DFT results

Crystal, Symmetry, Theory, Density [g/cm³], Energy above competing phases [meV/atom], Cohesive energy [eV/atom]
tetragonal Be₁₃C₅N₂, I-4m2, r²SCAN, 2.51, 52, 5.31